Computed values

Within dielectric-dependent r2SCAN hybrid on r2SCAN geometries, N on O's site at the threading mixed (a+c) dislocation in ZnO (space group P63mc) (Burgers vector 1/3⟨11-23⟩, line along [0001], glide plane (1-100), lowest core structure found, one defect per 10.4 Å of line) (remark: the same calculation in r2SCAN missed its lab check in Si; the core shifts or is rebuilt, so it depends on the defects' spacing; may not be converged with the cell's size) is found to have a binding energy to the dislocation (positive = attractive) for a mid-gap Fermi level, charge state +2 at the core and 0 in the bulk of 0.82 eV.
Within r2SCAN molecular dynamics, the recoil ejection of HF from the surface of (100) germanium substrate, originally bare with buckled dimers in a p(2×2) pattern, that has taken up 6.3 × 10¹⁴ HF/cm² (1.415 eV recoil of HF as a whole along the outward surface normal, no covalent bonds to the surface, F outermost, 1.28 nm² cell, 0 K, single trajectory) (remark: may be off, as the trajectory didn't conserve energy well) is found to have a restoring force on the HF group at t = 14.8 fs of 0.54 eV/Å, a restoring force on the HF group at t = 29.8 fs of 0.38 eV/Å, a restoring force on the HF group at t = 47.8 fs of 0.36 eV/Å, a restoring force on the HF group at t = 65.8 fs of 0.28 eV/Å, a restoring force on the HF group at t = 86.8 fs of 0.17 eV/Å and a restoring force on the HF group at t = 110.8 fs of 0.16 eV/Å.
Within HSE, wurtzite ZnO with Ge on 2.08% of the cation sites and compensating vacancies on 2.08% of the cation sites (stress-free, one quasi-random Zn46GeO48 cell) (remark: not checked against measurements) is found to have an open-circuit LA velocity along c, vL^D of 6.30 km s⁻¹.
A surface C atom (bonded to 3 C, and to O of the adsorbate; 0.1 Å above the adsorbate-free surface's top heavy atom) beside intact adsorbed acetylacetone (enol) on bare diamond(100), with symmetric dimers (2×1) (at a coverage of 0.99/nm²) was studied in r2SCAN ΔSCF on r2SCAN+rVV10 geometries (remark: at best metastable, as a reacted form is lower), where its BE(C 1s) relative to E_vac of the surface prior to adsorption (single-line experimental calibration) equals 291.83 eV, its C 1s CLS relative to the substrate component equals 0.88 eV, its C 1s core-level shift excluding final-state screening, relative to the same line of the substrate equals 0.83 eV and its C 1s final-state shift vs. the substrate line equals 0.05 eV.
CH2CHCHCH2-precovered Mo(110) (1.8 CH2CHCHCH2 per nm²) with adsorbed C2H5 (periodic surface cell of 1.12 square nanometres) was studied in rev-vdW-DF2 (remark: this method missed its lab check on clean surfaces; the layer has a lower arrangement that the search missed), where its formation energy ΔEf with respect to gaseous CH4 and H2 equals 0.58 eV and its change in E_ads with respect to the pristine surface (positive = less strongly bound) equals 0.18 eV.
A Cl atom (bonded to Si of the surface; one of 2 alike) of intact adsorbed InCl3 on bare NiSi(010), in the setting Pnma, whose b is the shortest axis (coverage 0.89 per nm²) was studied in r2SCAN+rVV10 (remark: the thin slab distorts; the surface is metastable, as it has a lower form; partly dissociated, with a bond stretched by over 18%; at best metastable, as a reacted form is lower), where its bond length between adsorbate Cl and surface Si equals 2.16 Å and its height above the topmost non-hydrogen atom of the adsorbate-free surface equals 2.1 Å.
Within r2SCAN+rVV10, polar orthorhombic (Pca21) Hf0.5Zr0.5O2 with Ge on 3.12% of the cation sites and Ti on 3.12% of the cation sites (stress-free, one quasi-random Hf15Zr15GeTiO64 cell, uniform polarization reversal through the tetragonal structure) is found to have a volume per cation site at the transition state of 33.52 Å3 and a calculated band-gap energy (at the transition state) of 3.60 eV.
Within r²SCAN, a freestanding NW (wire axis ∥ [111], D = 0.77 nm) of Nb3Al (triniobium aluminide) (space group No. 223) (24-atom Al6Nb18 repeat unit, axial transport at 300 K) (remark: not checked against measurements; magnetic here, unlike the bulk, perhaps spuriously; functionals differ widely on its moments) is found to have a ballistic conductance of 2.55 G₀, a Sharvin conductance per unit cross section GSh/A of 0.421 ×10¹⁵ S/m², a ballistic conductance per unit area relative to bulk of 0.411, a conductivity ratio σ/σ_bulk assuming equal, constant relaxation times of 0.528 and a percentage of ballistic conductance carried by majority-spin electrons of 20 %.
An O atom (bonded to 3 Ga at 1.86 to 2.24 Å) in a-In-Ga-O (cation ratio In:Ga = 1:5) (pristine, quenched model 8) was studied in r2SCAN with semicore states (remark: such values missed their lab check; a learned potential made the glass), where its ¹⁷O C_Q equals 5.86 MHz.
A Pd-on-In substitution (PdIn) in bixbyite indium oxide (space group No. 206) (charge 0, spin 1/2, on the In site with 6 O at a mean 2.18 Å, about Ci symmetry, nucleus: In with 6 O at 2.13 to 2.23 Å, 3.32 Å from the atom with the most spin, mean of 2 alike) was studied in r2SCAN on HSE06 geometries, where its indium-115 quadrupole coupling constant eQV_zz/h equals 118 MHz and its spin density integrated over the atom's Voronoi cell equals 0.000 electrons.
CH3 adsorbed at 7.3 I nm⁻² precoverage on the Al-terminated γ-TiAl(110) surface (periodic surface cell of 1.37 square nanometres) was studied in optB88-vdW//rev-vdW-DF2 (remark: the same calculation in rev-vdW-DF2 missed its lab check on clean surfaces; the surface itself rearranges; the layer rearranges into a lower form than its reference; the layer has a lower arrangement that the search missed; the search may have missed a lower arrangement of the layer; may include a further rebuilding of the surface), where its adsorption energy (negative values indicate binding) equals -1.29 eV.
Within r²SCAN, an O atom (bonded to 2 Ga and 1 Zn; 3.11 Å from the defect) at an O vacancy (charge +2; the missing O was bonded to 2 Ga and 2 Zn; nearest metals Ga at 2.2 Å, Zn at 2.4 Å, Zn at 2.5 Å, Ga at 2.6 Å and Ga at 3.2 Å) in a-Ga-Zn-O (cation ratio Ga:Zn = 1:1) (remark: not checked against measurements; a learned potential made the glass; without the cell's charged background, about 0.2 eV higher per unit of positive charge; with the core hole its sign may differ) is found to have an initial-state O 1s core-level shift (CLS) from the mean O binding energy in the defect-free film of 0.40 eV and a ΔEB(O 1s, initial state) with respect to the same site in the defect-free cell of 0.38 eV.
Within transition-state theory on r2SCAN+rVV10, one adsorbed magnesium atom at a step with a triangular microfacet (B type) on the (0001) surface of zinc (remark: this method missed its lab check on barriers; only a scale, as the barrier is under 3 kT) is found to have a hopping rate per path for step descent at 100 °C of 1.7e+11 s⁻¹, a hopping rate per path for step descent at 250 °C of 3.5e+11 s⁻¹ and a hopping rate per path for step descent at 400 °C of 5.2e+11 s⁻¹.
the reaction Al(N(CH3)2)(acac)* → Al(N(CH3)2)* + acac* on Al/Cu-terminated θ-CuAl2(101) (acac: acetylacetonate) was studied in optB88-vdW//rev-vdW-DF2 (remark: this method puts whole depositions too far uphill), where its reaction energy for separately adsorbed reactants and products equals 0.84 eV.
The removal of one surface atom as AsCl3(g) on In0.5Ga0.5As(110) + 4.1 Cl/nm² (adsorbed on the bare surface) (in-plane supercell area: 1.46 nm2) was studied in HSE06//r2SCAN+rVV10 (remark: not checked against measurements; a rebuilt layer, which a real surface needn't reach; an upper bound; the alloy is an ordered stand-in), where its removal energy of the most easily removed site found, with surface species providing any ligands equals 2.95 eV.
Within CCSD(T)//ωB97X-D3(BJ), gaseous Mo(MeCp)(CO) (name: carbonyl(methylcyclopentadienyl)molybdenum) (remark: a ground state's spin is unsure) is found to have a VIE of 6.60 eV, an adiabatic ionization energy of 6.37 eV and an EA (adiabatic) of 0.81 eV.
A Pd-on-Ti substitution (PdTi) in rutile titanium dioxide (space group No. 136) (net spin moment: 1 μB for charge -1, 2 μB for charge -2) was studied in HISS + one-dimensional multiphonon theory with HSE06 coupling (remark: depends on the cell's size; the host also self-traps holes; from an extrapolated curve; other routes probably dominate; such values missed their lab check badly, and real capture can be far faster), where its σp(T = 300 K) for direct multiphonon capture of a hole at a defect of charge -2 equals 4.9e-23 cm².
An O atom (bonded to 3 In and 1 Zn at 1.96 to 2.25 Å) in amorphous In-Ga-Zn oxide (In:Ga:Zn = 5:1:6) (defect-free, quenched sample 6) was studied in r2SCAN with semicore states (remark: such values missed their lab check; a learned potential made the glass), where its ¹⁷O C_Q equals -1.98 MHz.
the gas-phase insertion reaction of GeH2 with SiH(CH3)3 giving CH3Si(CH3)2GeH3 was studied in transition-state theory with Eckart tunneling on ωB97M-V//ωB97X-D3(BJ) (remark: this method missed its lab check on rates; a lower saddle may exist; overstated, as the saddle lies below the reactants; may be far slower at low pressure), where its log₁₀[k∞(100 °C)/(cm³ molec⁻¹ s⁻¹)] equals -10.3, its log₁₀[k∞(200 °C)/(cm³ molec⁻¹ s⁻¹)] equals -10.9, its log₁₀[k∞(300 °C)/(cm³ molec⁻¹ s⁻¹)] equals -11.3 and its log₁₀[k∞(400 °C)/(cm³ molec⁻¹ s⁻¹)] equals -11.5.
the fragmentation of adsorbed SiH3Cl into adsorbed SiH2Cl and one hydrogen adatom on the Si-terminated (112) face of tetragonal WSi2 with silicon predeposited at an areal density of 9.6 atoms/nm² (periodic surface cell of 1.24 square nanometres) was studied in harmonic transition-state theory on optB88-vdW//rev-vdW-DF2 (remark: the same calculation in rev-vdW-DF2 missed its lab check on clean surfaces' barriers; the surface itself rearranges), where its base-10 logarithm of the forward reaction rate constant in s⁻¹ at 200 °C equals 5.7, its base-10 logarithm of the forward reaction rate constant in s⁻¹ at 300 °C equals 6.7, its base-10 logarithm of the forward reaction rate constant in s⁻¹ at 400 °C equals 7.5, its log10 of the reverse rate coefficient in s⁻¹ per surface site at 300 °C, for unit coverages of the reacting species equals 3.5 and its base-10 logarithm of the reactive sticking coefficient at 300 °C equals -3.1.
The reaction Al* + F* + SiI4(g) → AlI* + SiFI3(g) at a top Al atom (originally bonded to 3 F and 3 O) on fluorinated alpha-Al2O3(0001), 10.2 F/nm² (1.37 nm² supercell with the surface rebuilt) was studied in r2SCAN+rVV10 (remark: not checked against measurements; the surface has many rebuilt forms, and lower ones may exist), where its reaction energy of the ligand uptake step equals -0.56 eV.
Within RPBE on rescaled r2SCAN geometries, a self-supporting film (orientation (110), thickness 2.39 nm) of intermetallic ScAl (space group No. 221) (10-atomic-layer film with current flowing along [001] at 300 K) (remark: not checked against measurements) is found to have a ballistic conductance normalised to width of 11.9 G₀/nm, a Sharvin conductance per unit cross section GSh/A of 0.381 ×10¹⁵ S/m², a ballistic conductance per unit area relative to bulk of 1.00 and a conductivity ratio σ/σ_bulk assuming equal, constant relaxation times of 0.902.
Within r2SCAN with half a core hole, an O atom (neighbours Zn at 1.97 Å (which has 4 O), In at 2.07 Å (5 O), Zn at 2.08 Å (5 O)) in a-In-Zn-O (cation ratio In:Zn = 1:5) (quenched structure 6, no defects, broadening of 1 eV, energy axis shifted so the ZnO peak matches experiment) (remark: not checked against measurements; a learned potential made the glass) is found to have an O K-edge absorption cross section at the 1st of 5 peaks of 0.92 Mb, a X-ray absorption cross-section σ at the 2nd of 5 O K-edge peaks of 0.89 Mb, an O K-edge absorption cross section at the 3rd of 5 peaks of 0.92 Mb, an O K-edge absorption cross section at the 4th of 5 peaks of 0.86 Mb and an O K-edge absorption cross section at the 5th of 5 peaks of 0.40 Mb.
2H-MoSe2 (space group P63/mmc) with Cl replacing 2.08% of the Se atoms (6.7×10²⁰ cm⁻³) (bulk layered material, dopants in the neutral charge state, periodically repeated, pristine-host r2SCAN+rVV10 cell, 3m point symmetry at the dopant site, without SOC) was studied in HSE06 on r2SCAN+rVV10 geometries (remark: not checked against measurements; another form is close in energy, and other methods may prefer it; the sampled k-points may miss some valleys), where its electron Fermi energy (EF − Ec) with the donors replaced by host atoms and their electrons compensated by jellium equals 0.145 eV.
wurtzite AlN alloyed with Ca and Ti at 16.7% and 16.7% of the cation sites, respectively ((0001) thin film, in-plane biaxial strain -2%, one Al32Ca8Ti8N48 quasirandom supercell, homogeneous ferroelectric switching along the path through the planar h-BN-like configuration) was studied in r2SCAN+rVV10 (remark: not checked against measurements), where its polarisation switching barrier equals 479.7 meV per formula unit, its energy offset of the reversed-polarization state from the starting state, without dopant migration equals -6.0 meV per formula unit and its Psp (half the switching charge along c) equals 129.1 μC cm⁻².
Mg at the Σ7 (321)[-111] symmetric tilt grain boundary in fcc Ir (one solute atom per 0.83 nm²) was studied in RPBE (remark: only its sign in r2SCAN was checked against measurements), where its Rice-Wang strengthening energy per solute atom (positive = strengthening, negative = embrittling), solute left at its as-cleaved site equals -0.18 eV.
Hf on Zr's site next to Mg on Zr's site in monoclinic ZrO2 (space group P21/c) (charge 0, atom: O with 1 O at 1.49 Å, 1 Mg at 2.06 Å and 1 Zr at 2.22 Å, 2.1 Å from the defect) was studied in HSE06 ΔSCF on r2SCAN geometries (remark: such values missed their lab check), where its oxygen 1s core-electron binding energy minus its value at the same site in the defect-free lattice equals 2.28 eV and its O 1s binding energy minus its site-averaged value in the defect-free lattice equals 2.03 eV.
Within PBEsol on rescaled r2SCAN geometries, a self-supporting film (orientation (110), thickness 0.7 nm) of Nb (niobium) (space group No. 229) (3 atomic planes, ordered array of 6.4 N adatoms per nm² on the upper surface, at 300 K, current flow in the [1-1-1] direction) (remark: not checked against measurements) is found to have a ballistic conductance normalised to width of 9.30 G₀/nm, a Sharvin conductance per unit cross section GSh/A of 1.03 ×10¹⁵ S/m², a ballistic conductance per unit area relative to bulk of 0.539, a conductivity ratio σ/σ_bulk assuming equal, constant relaxation times of 0.359 and a ballistic conductance ratio G/G_clean (same crystallographic direction) of 0.677.
A pair made of an Al-on-Hf substitution and a Sc-on-Hf substitution (AlHf–ScHf) in ordered Hf0.5Zr0.5O2 (space group No. 7) (polar orthorhombic phase, Hf and Zr in alternate (001) planes, charge -1, spin 1/2, about C1 symmetry, nucleus: O with 1 Al at 1.91 Å, 1 Zr at 2.33 Å and 1 Sc at 2.58 Å, with the most spin) was studied in PBEsol on HSE06 geometries (remark: this charge is never the stable one), where its ¹⁷O A_iso equals -27.2 MHz, its ¹⁷O dipolar hyperfine coupling T (A∥ = a_iso + 2T) equals -92.2 MHz, its quadrupolar coupling constant χ of oxygen-17 equals -9.28 MHz and its spin density integrated over the atom's Voronoi cell equals 0.615 electrons.
Within r²SCAN, vacancy-mediated migration of In in HfC (hafnium carbide) (space group No. 225) (replacing carbon, with a carbon-site vacancy as its partner) (remark: not checked against measurements) is found to have a solute–vacancy binding energy (positive = attractive) of 0.09 eV.
Within RPBE-D3(0) on r2SCAN+rVV10 geometries, one O2 molecule on free-standing monolayer 1H-MoS2 with a vacancy of one Mo and three of its S neighbours (cut from the upper face) (dissociated and chemisorbed) (remark: the defect has reconstructed, with an atom moved to another site; one such state, which may not be the lowest) is found to have a μ_anti,max (PAW sphere) of 0.20 μ_B and a largest per-atom magnetic moment, absolute size within its PAW sphere of 0.24 μ_B.
the 180-degree domain wall lying in (010) in ferroelectric Pca21 Hf0.889Y0.056Nb0.056O2 (same tetragonal pattern on both sides, polar layers in registry, one random alloy configuration, 216-site supercell) was studied in HSE06 on r2SCAN+rVV10 geometries (remark: not checked against measurements; a lower form on the path isn't counted), where its σDW equals 289 mJ/m².